Crystal  Symmetry  System  Method  Result  lab value
tetragonal AgCuSn  I4/mmm, tetragonal  +1.2% [110] uniaxial strain  PBE  unit cell dimension a 4.244 Å; c-axis length 12.74 Å; mass density 8.398 g/cm3; average nearest-neighbour interatomic distance 2.743 Å; shortest center-to-vertex distance in the Sn coordination polyhedron 2.803 Å; distance from tin to the furthest atom in its first coordination sphere 3.028 Å  -
In2Hf2O5Se2  I4/mmm  at 4 GPa  r2SCAN  unit cell dimension a 3.808 Å; c-axis length 25.18 Å; mass density 7.501 g/cm3; average nearest-neighbour interatomic distance 2.225 Å; mean In-site bond distance (CN = 4) 2.447 Å  -
SmFe6As3P  P-6m2  -  PBE  unit cell dimension a 6.774 Å; c-axis length 3.676 Å  -
half-Heusler ScAuSn  F-43m  -  PBE  unit cell dimension a 6.507 Å; mass density 8.695 g/cm3; average nearest-neighbour interatomic distance 2.817 Å  a = 6.422 Å (MgAgAs type, X-ray powder diffraction)
monoclinic ordered InGa0.5Al0.5O3  Cm, monoclinic  -1.2% [100] uniaxial strain  PBE  unit cell dimension a 12.18 Å; unit-cell edge length b 3.171 Å; c-axis length 6.484 Å; mass density 5.829 g/cm3; average nearest-neighbour interatomic distance 1.957 Å; shortest center-to-vertex distance in the In coordination polyhedron 2.007 Å  -
TiTaRu2  P4/mmm  +0.5% uniaxial strain along [001]  PBEsol  unit cell dimension a 3.067 Å; c-axis length 6.286 Å; mass density 12.11 g/cm3; average nearest-neighbour interatomic distance 2.660 Å; shortest center-to-vertex distance in the Ti coordination polyhedron 2.642 Å; distance from titanium to the furthest atom in its first coordination sphere 2.642 Å  -
CdZnSSe  P3m1  -1.5% biaxial strain in the (0001) plane  LDA  unit cell dimension a 3.895 Å; c-axis length 6.713 Å; mass density 5.439 g/cm3; average nearest-neighbour interatomic distance 2.390 Å; shortest center-to-vertex distance in the Zn coordination polyhedron 2.348 Å; distance from zinc to the furthest atom in its first coordination sphere 2.397 Å  -
orthorhombic K2Sr3La2O7  Immm, orthorhombic  +2.4% [100] uniaxial strain  PBEsol  unit cell dimension a 3.849 Å; unit-cell edge length b 4.936 Å; c-axis length 26.98 Å; mass density 4.736 g/cm3; average nearest-neighbour interatomic distance 2.408 Å; shortest center-to-vertex distance in the O coordination polyhedron 2.305 Å  -
trigonal PbSiN2  P3m1, trigonal  (0001) biaxial strain, ε = +1%  PBE+D3(BJ)  unit cell dimension a 3.150 Å; c-axis length 7.109 Å; mass density 7.158 g/cm3; average nearest-neighbour interatomic distance 1.893 Å; shortest center-to-vertex distance in the Pb coordination polyhedron 2.251 Å; distance from lead to the furthest atom in its first coordination sphere 2.251 Å  -
TiIn  P4/mmm  -  PBEsol  unit cell dimension a 2.958 Å; c-axis length 4.187 Å; mass density 7.376 g/cm3; average nearest-neighbour interatomic distance 2.958 Å; shortest center-to-vertex distance in the In coordination polyhedron 2.958 Å; distance from indium to the furthest atom in its first coordination sphere 2.959 Å  -
ideal β-cristobalite GeO2  Fd-3m  -  PBE  unit cell dimension a 7.967 Å; mass density 2.749 g/cm3; average nearest-neighbour interatomic distance 1.725 Å  GeO2 (amorphous): density 3.63 g/cm³ (290 K)
CuPt-type GaAs0.5Sb0.5  -  (11-20) biaxial strain, ε = +2.4%  PBEsol  unit cell dimension a 4.230 Å; c-axis length 20.93 Å; mass density 5.263 g/cm3; average nearest-neighbour interatomic distance 2.530 Å; shortest center-to-vertex distance in the Sb coordination polyhedron 2.611 Å; distance from antimony to the furthest atom in its first coordination sphere 2.698 Å  -
rhombohedral Ge2Bi2Te5  R3m, rhombohedral  -  rev-vdW-DF2  unit cell dimension a 4.284 Å; c-axis length 54.07 Å; mass density 6.963 g/cm3; average nearest-neighbour interatomic distance 2.982 Å; shortest center-to-vertex distance in the Ge coordination polyhedron 2.838 Å; distance from germanium to the furthest atom in its first coordination sphere 2.847 Å  Ge2Bi2Te5 (trigonal, P-3m1): density 7.28 g/cm³ (87 K, calculated from lattice parameters)
hexagonal TiSeTe  P-6m2, hexagonal  -  rev-vdW-DF2  unit cell dimension a 3.582 Å; c-axis length 13.17 Å; mass density 5.772 g/cm3; average nearest-neighbour interatomic distance 2.686 Å; shortest center-to-vertex distance in the Ti coordination polyhedron 2.605 Å; distance from titanium to the furthest atom in its first coordination sphere 2.766 Å  TiSeTe (CdI2 type, P-3m1): density 5.79 g/cm³ (X-ray diffraction)
LiEuPdSi2  P4/nmm  -  PBE+U  unit cell dimension a 4.314 Å; c-axis length 10.45 Å  -
tetragonal Fe6Al2C  P4/mmm, tetragonal  -  PBEsol  unit cell dimension a 3.758 Å; c-axis length 6.864 Å; mass density 6.869 g/cm3; average nearest-neighbour interatomic distance 2.152 Å  -
tetragonal SnCuPF  P4/mmm, tetragonal  -  r2SCAN  unit cell dimension a 3.911 Å; c-axis length 4.491 Å; mass density 5.613 g/cm3; average nearest-neighbour interatomic distance 2.246 Å  -
rhombohedral gallium fluoride  R-3c, rhombohedral  -  PBEsol  unit cell dimension a 4.982 Å  a = 5, c = 12.97 Å (VF3 type)
TiPt3SSe7  P3m1  +2.4% biaxial strain in the (11-20) plane  PBE+D3(BJ)  unit cell dimension a 3.753 Å; c-axis length 20.89 Å; mass density 8.083 g/cm3; average nearest-neighbour interatomic distance 2.512 Å; shortest center-to-vertex distance in the Ti coordination polyhedron 2.472 Å; distance from titanium to the furthest atom in its first coordination sphere 2.677 Å  -
monoclinic SrAg4PbO4  C2, monoclinic  -  PBE  unit cell dimension a 8.927 Å; unit-cell edge length b 8.990 Å; c-axis length 6.412 Å; mass density 6.870 g/cm3; average nearest-neighbour interatomic distance 2.139 Å; β angle of the conventional unit cell 132.1 degrees  -
trigonal ordered TiS1.5Se0.5  P3m1, trigonal  (0001) biaxial strain, ε = -0.75%  rev-vdW-DF2  unit cell dimension a 3.389 Å; c-axis length 11.59 Å; mass density 3.900 g/cm3; average nearest-neighbour interatomic distance 2.435 Å; shortest center-to-vertex distance in the Ti coordination polyhedron 2.394 Å; distance from titanium to the furthest atom in its first coordination sphere 2.560 Å  -
V6SiAs  Pm-3  -  r2SCAN  unit cell dimension a 4.698 Å; mass density 6.543 g/cm3; average nearest-neighbour interatomic distance 2.385 Å; shortest center-to-vertex distance in the Si coordination polyhedron 2.617 Å; distance from silicon to the furthest atom in its first coordination sphere 2.617 Å  -
hexagonal TaAsI  P-6m2, hexagonal  -  PBE+D3(BJ)  unit cell dimension a 3.538 Å; c-axis length 12.39 Å; mass density 9.465 g/cm3; average nearest-neighbour interatomic distance 2.711 Å  -
orthorhombic ordered Zr0.25Ti0.75Si2  Amm2, orthorhombic  +0.8% [010] uniaxial strain  r2SCAN  unit cell dimension a 7.162 Å; unit-cell edge length b 3.603 Å; c-axis length 13.88 Å; mass density 4.261 g/cm3; average nearest-neighbour interatomic distance 2.507 Å; shortest center-to-vertex distance in the Ti coordination polyhedron 2.589 Å  -
wurtzite MgO  P63mc  -  PBEsol  unit cell dimension a 3.301 Å; c-axis length 5.014 Å; mass density 2.829 g/cm3; average nearest-neighbour interatomic distance 1.974 Å; shortest center-to-vertex distance in the Mg coordination polyhedron 1.974 Å; distance from magnesium to the furthest atom in its first coordination sphere 1.992 Å  MgO (Fm-3m): density 3.58 g/cm³ (Irtran 5)
monoclinic TaNbSe3  P21/m, monoclinic  +3% [010] uniaxial strain  PBE  unit cell dimension a 6.613 Å; unit-cell edge length b 3.536 Å; c-axis length 9.189 Å; mass density 8.146 g/cm3; average nearest-neighbour interatomic distance 2.589 Å; shortest center-to-vertex distance in the Ta coordination polyhedron 2.530 Å  -
rhombohedral Ti3V2CN4  R3m, rhombohedral  -  PBEsol  unit cell dimension a 2.945 Å; c-axis length 36.05 Å; mass density 5.769 g/cm3; average nearest-neighbour interatomic distance 2.070 Å; shortest center-to-vertex distance in the Ti coordination polyhedron 2.074 Å; distance from titanium to the furthest atom in its first coordination sphere 2.112 Å  -
Ti4GeC3  P-43m  -  PBE  unit cell dimension a 4.980 Å; mass density 4.036 g/cm3; average nearest-neighbour interatomic distance 2.123 Å  -
Nd4Co3Ga16  P4/mmm  -  PBE  unit cell dimension a 6.122 Å; c-axis length 11.35 Å  -
Pb2ZrTiO6  Pmm2  -0.5% biaxial strain in the (001) plane  PBEsol  unit cell dimension a 3.987 Å; unit-cell edge length b 7.893 Å; c-axis length 4.311 Å; mass density 7.950 g/cm3; average nearest-neighbour interatomic distance 2.029 Å; shortest center-to-vertex distance in the Pb coordination polyhedron 2.471 Å  -
trigonal ordered In0.375Ga0.625Se0.75S0.25  P3m1, trigonal  (0001) biaxial strain, ε = -1%  r2SCAN+D3(BJ)  unit cell dimension a 3.770 Å; c-axis length 32.77 Å; mass density 5.069 g/cm3; average nearest-neighbour interatomic distance 2.483 Å; shortest center-to-vertex distance in the In coordination polyhedron 2.497 Å; distance from indium to the furthest atom in its first coordination sphere 2.779 Å  -
orthorhombic Ga2AsCl  Pmn21, orthorhombic  -  PBEsol  unit cell dimension a 3.945 Å; unit-cell edge length b 5.708 Å; c-axis length 9.238 Å; mass density 3.989 g/cm3; average nearest-neighbour interatomic distance 2.426 Å; shortest center-to-vertex distance in the Cl coordination polyhedron 2.488 Å  -